Calculated properties

Q: What does r2SCAN+rVV10 give for C15H19NO3 (P21)?
A: The electron DOS mass m_de is 13 m0, the electron effective density of states (Nc) at room temperature is 1.1e+21 per cm³, the energy separation to the next conduction band is 0.00 eV, the effective mass (holes) is 49 m0, the m*_DOS,h is 17 m0 and the effective density of states for holes at room temperature is 1.7e+21 per cm³.

Q: What does r2SCAN+rVV10 give for PbLu2Br2 (R-3m)?
A: The electron DOS mass m_de is 1.5 m0, the electron effective density of states (Nc) at room temperature is 4.4e+19 per cm³, the energy separation to the next conduction band is 1.41 eV, the effective mass (holes) is 0.69 m0, the m*_DOS,h is 1.7 m0 and the effective density of states for holes at room temperature is 5.7e+19 per cm³.

Task: estimate the r2SCAN+U result for Na2Li2MnO4 (C2/m).
Answer: electron DOS mass m_de 6.6 m0, electron effective density of states (Nc) at room temperature 4.2e+20 per cm³, CB1–CB2 separation within the CBM spin channel 0.79 eV, energy separation to the opposite-spin conduction band minimum 0.97 eV, effective mass (holes) 2.5 m0 and m*_DOS,h 3.7 m0

Q: What does r2SCAN+rVV10 give for Rb3Ce2AcS6 (C2/m)?
A: The electron DOS mass m_de is 5.4 m0, the electron effective density of states (Nc) at room temperature is 3.1e+20 per cm³, the CB1–CB2 separation within the CBM spin channel is 0.00 eV, the m*_DOS,h is 30 m0, the effective density of states for holes at room temperature is 4.2e+21 per cm³ and the VB1–VB2 splitting in the spin channel of the VBM is 2.03 eV.

Q: What does r2SCAN meta-GGA give for Au4PbP10 (R3m)?
A: The electron DOS mass m_de is 0.24 m0, the electron effective density of states (Nc) at room temperature is 3e+18 per cm³, the energy separation to the next conduction band is 1.10 eV, the effective mass (holes) is 0.35 m0, the m*_DOS,h is 0.32 m0 and the effective density of states for holes at room temperature is 4.6e+18 per cm³.

Q: What does r2SCAN+rVV10 give for RbCmSe4 (P4/nbm)?
A: The electron DOS mass m_de is 2.1 m0, the electron effective density of states (Nc) at room temperature is 7.8e+19 per cm³, the CB1–CB2 separation within the CBM spin channel is 0.22 eV, the effective mass (holes) is 0.59 m0, the m*_DOS,h is 1.3 m0 and the effective density of states for holes at room temperature is 3.7e+19 per cm³.

Task: estimate the r2SCAN+rVV10 result for C14H12ClNO3S (P-1).
Answer: electron DOS mass m_de 6.1 m0, electron effective density of states (Nc) at room temperature 3.7e+20 per cm³, energy separation to the next conduction band 0.03 eV, effective mass (holes) 13 m0, m*_DOS,h 11 m0 and effective density of states for holes at room temperature 8.7e+20 per cm³

Q: What does r2SCAN+U give for Rb4Mg3MnF12 (Im-3m)?
A: The electron DOS mass m_de is 0.32 m0, the electron effective density of states (Nc) at room temperature is 4.5e+18 per cm³, the CB1–CB2 separation within the CBM spin channel is 2.66 eV, the energy separation to the opposite-spin conduction band minimum is 0.35 eV, the m*_DOS,h is 25 m0 and the effective density of states for holes at room temperature is 3.1e+21 per cm³.